{"formula": "Cl-terminated Si(001)-(2×1)", "case": "reaction GeCl2(g) + Cl* → GeCl3* (insertion in a surface bond) at a surface Si atom, 2.36 nm² supercell", "xc": "HSE06-D3(BJ)//r2SCAN+rVV10", "remark": "not checked against measurements", "E_a (from the adsorbed state) [eV]": 0.90, "E_TS relative to the separated reactants [eV]": 0.46, "reverse barrier [eV]": 0.94, "maximum cumulative rise in energy from any state to a later one on the reaction profile, net of any dips [eV]": 0.90}
{"formula": "a single W adatom on hydroxylated α-Al2O3(0001), with 15.3 bridging OH per nm²", "case": "unreacted with the surface", "xc": "rev-vdW-DF2", "remark": "the same calculation in r2SCAN+rVV10 missed its lab check", "energy gain on adsorption of an isolated atom, E(slab) + E(free atom) − E(adatom/slab) [eV]": 1.26}